Compound & System & Method & Distance between the Rh and N atoms whose bond is broken in the reaction [Å] & Rh-N MBO (bond broken on reaction) & Distance between the Al and Cl atoms whose bond is broken in the reaction [Å] & Al-Cl MBO (bond broken on reaction) & Rh–Cl distance (bond formed in the reaction) [Å] & Mayer bond order of the Rh–Cl bond formed in the reaction \\
\hline
an intermediate of the gas-phase ligand exchange Rh(Me-amd)(CO)2 + AlCl3 → RhCl(CO)2 + Al(Me-amd)Cl2 & singlet, with both the old and the new bonds; Me-amd: N,N'-dimethylacetamidinate & ωB97X-D3(BJ) & 2.06 & 0.43 & 2.23 & 0.75 & 2.40 & 0.53 \\